Compound; Space group; System; Method; Remark; Work function [eV]
La6CO5; C2/m; (010) surface, 16.4 Å film; HISS; -; 2.74
CoCuAl2; Fm-3m; (110) surface, 10.2 Å film; PBEsol; -; 4.78
V7Si; I4/mmm; (100) surface, 6.3 Å film; r2SCAN; -; 4.68
ordered Sr₀.₅Ca₀.₅Ag; -; (110) surface slab, about 11 Å thick, with Ba for the outermost Ca; r2SCAN; -; 2.27
InCoTi₂; C2/m, #12; (100) surface, 12.3 Å film; WC; -; 2.52
Ni₃Rh; P6₃/mmc, #194; (0001) surface, 6.1 Å film; r2SCAN; -; 5.01
Al₅CuIr₄; P4/mmm, #123; (110) surface, 6.3 Å film; r2SCAN; -; 5.02
GaPd₂Sr; P6₃/mmc, #194; (101̄0) surface, 11.3 Å film; r2SCAN+SOC; -; 3.30
ScHfAu4; P4/mmm; (110) surface, 5.0 Å film; r2SCAN; -; 4.36
Rh₃Zr₂Hf; -; (001) surface slab, about 15 Å thick (on the ordered crystal's own axes), with Ir for the outermost Rh; rev-vdW-DF2; -; 4.12
CuIr₂Nb; -; (100) surface slab, about 8 Å thick ({110} on the underlying tetragonal axes); HSE06; -; 4.44
Al₂Ru₃Ti; -; (010) surface slab, about 13 Å thick ({110} on the underlying cubic axes), with Ge for the outermost Al; HSE06; doubtful; 4.61
ZrZn₂Ge₂; Cmcm, #63; (110) surface, 11.2 Å film; HSE06; -; 4.60
Co₃Ru₂; -; (100) surface slab, about 11 Å thick ({211} on the underlying cubic axes), with Ag for the outermost Ru; HISS; doubtful; 4.23
Sn₂Zn₂Y; Cmcm, #63; (001) surface, 4.3 Å film; LDA; -; 4.25
WV₂TiN₂; Imm2, #44; (100) surface, 7.9 Å film; HSE12; -; 3.65
NiZr₂P₂; P6₃/mmc, #194; (101̄0) surface, 13.0 Å film; optPBE-vdW; -; 3.99
Mo₅Nb₄Ti; P4/mmm, #123; (110) surface, 6.8 Å film; r2SCAN; -; 4.64
AlB₇N₄P₄; Cm, #8; ultrathin sheet, 2 layers; r2SCAN+D4; doubtful: the k-mesh, or the interpolation on it, may be too coarse; 5.22
Ir2Sn3; C2/c; (010) surface, 9.0 Å film; PBEsol; -; 4.31
HfSc₂P₂; P4/mbm, #127; (100) surface, 13.8 Å film; r2SCAN; -; 3.91
ZnLa₂Ca; Immm, #71; (001) surface, 6.1 Å film; LDA; -; 2.79
MgLaNiAl; Cmc21; (110) surface, 7.9 Å film; HSE06; -; 4.04
RhV; Cmmm, #65; (100) surface, 8.6 Å film; r2SCAN; -; 4.56